According to r2SCAN+rVV10//rev-vdW-DF2, RuCl(CO) adsorbed on the Ru (0001) facet (remark: the same calculation in rev-vdW-DF2 missed its lab check) has a formation energy (reference states: Ru(s), CH<sub>4</sub>(g), H<sub>2</sub>O(g), HCl(g), H<sub>2</sub>(g)) of 0.39 eV.

According to HSE06, an interstitially incorporated O<sub>2</sub> molecule in amorphous InGaZnO<sub>4</sub> prepared by melt quenching at 270 K/ps (at a site beside a void where it rests at charge 0 as a triplet O2 molecule, with O bonded to no metal, and O bonded to In at 2.59 Å, Fermi level at the conduction band minimum, against O2 gas) (remark: a learned potential made the glass; not checked against measurements, and a related check on crystals missed; without dispersion; one site in one model) has an energy of formation for charge state 0 of 0.71 eV, an energy of formation for charge state -1 of -0.36 eV and an energy of formation for charge state -2 of -0.45 eV.

According to r2SCAN+rVV10//rev-vdW-DF2, CH2CH adsorbed on Rh(111) precovered with 4.0 CH per nm² (1.01 nm² cell) (remark: the same calculation in rev-vdW-DF2 missed its lab check on clean surfaces; the slab's lower magnetic state isn't used) has a formation energy referenced to gas-phase CH<sub>4</sub> and H<sub>2</sub> of 1.78 eV and a shift in adsorption energy vs. the clean surface (positive if weaker) of 0.19 eV.

At the rev-vdW-DF2 level, CH2CNC adsorbed on the (100) facet of RuAl with Al as the terminating layer (remark: this method missed its lab check) shows a formation energy (gas-phase references: CH<sub>4</sub>, NH<sub>3</sub>, H<sub>2</sub>) of 5.30 eV.

According to HSE06, substitutional N on the O site in amorphous In-Ga-O (In:Ga = 3:1) (at an O site originally bonded to In at 2.06 Å, In at 2.07 Å, In at 2.10 Å, Fermi level at the conduction band minimum, against ½N2 and ½O2) (remark: a learned potential made the glass; not checked against measurements, and a related check on crystals missed; a single hole may be bound too weakly; one site in one model) has an energy of formation for charge state 0 of 4.63 eV.

According to optB88-vdW//rev-vdW-DF2, adsorbed MoO(OH)Cl<sub>2</sub> on Si-terminated Mo<sub>3</sub>Si(110) (remark: the same calculation in rev-vdW-DF2 missed its lab check) has a formation energy ΔE<sub>f</sub> with respect to solid molybdenum and gaseous HCl, H<sub>2</sub>O and H<sub>2</sub> of -3.86 eV.

At the rev-vdW-DF2 level, Al/Rh-terminated RhAl(110) with adsorbed CH<sub>3</sub>NC(CH<sub>3</sub>)NC (remark: this method missed its lab check) shows a formation energy (gas-phase references: CH<sub>4</sub>, NH<sub>3</sub>, H<sub>2</sub>) of 4.62 eV.

At the rev-vdW-DF2 level, Co(PF3)3 adsorbed on Co/Si-terminated CoSi(100) (remark: this method missed its lab check; some starts fell apart, so it may be short-lived) shows a formation energy ΔE<sub>f</sub> with respect to solid cobalt and gaseous HF, PH<sub>3</sub> and H<sub>2</sub> of -7.50 eV.